Simulation summary

When InMe3 adsorbed on bare tetragonal W2N(001), of the β-Mo2N type (coverage 0.68 per nm², reacted: split into InCH3 (on W) and 2 × CH3 (on W), 2 In-C bonds opened) is calculated with rev-vdW-DF2 (remark: the surface is metastable, as it has a lower form), the shortest interfacial C-W bond, adsorbate C to substrate W is 2.18 Å. When AlEt3 adsorbed on W(110), with half a layer of O in threefold hollows (2×1) (adsorbed without dissociation, 0.88/nm²) is calculated with r²SCAN+rVV10 (remark: at best metastable, as a reacted form is lower in r2SCAN+rVV10), the shortest interfacial C-W bond, adsorbate C to substrate W is 2.46 Å, the shortest interfacial H-W bond, adsorbate H to substrate W is 1.97 Å, the shortest interfacial Al-O bond, adsorbate Al to substrate O is 1.89 Å, the largest Al-C bond length change upon adsorption is 0.160 Å and the largest C-H bond length change upon adsorption is 0.055 Å.